compound  symmetry  functional  result
YZrCo$_{7}$ (10$\bar{1}$1) surface  R$\bar{3}$m  DFT-r2SCAN  γ$_{surf}$ 2.04 J/m²
HfTi$_{3}$C$_{2}$  P$\bar{3}$m1  DFT-r2SCAN  D$_{calc}$ 6.79 g cm⁻³; energy above the lowest-energy combination of other phases 67 meV per atom; energy of cohesion 6.63 eV per atom; density of states at the Fermi level 0.65 per eV per atom